First-principles data

With PBEsol at r2SCAN's lattice, we obtain for C on O's site next to Sn on Ga's site in beta-Ga2O3 (space group C2/m) (charge -1, at a 4-fold site of O and a 6-fold site of Ga, C1 symmetry) an average C–Ga bond length over 2 bonds to the defect C of 1.904 Å.